Simulation summary

| compound | case | theory | remark | O 1s binding energy shift in the initial-state approximation, relative to the O mean in the pristine film [eV] | initial-state oxygen 1s core-electron binding energy minus that of the same atom without the defect [eV] |
|---|---|---|---|---|---|
| amorphous InGaZnO4 of low density (4.75 g/cm³) | O atom (bonded to 2 In and 1 Ga; 3.24 Å from the defect) at interstitial H (charge -1; as a hydroxyl; nearest metals Zn at 2.6 Å, In at 2.7 Å, Ga at 2.7 Å, Zn at 2.8 Å and Ga at 2.9 Å) | DFT-r2SCAN | not checked against measurements; a learned potential made the glass; metals trap two of the electrons, and in HSE06 such forms are almost never as stable as charge +1; includes a lasting rearrangement of the glass; without the cell's charged background, about 0.2 eV higher per unit of positive charge; with the core hole its sign may differ | 0.05 | -0.73 |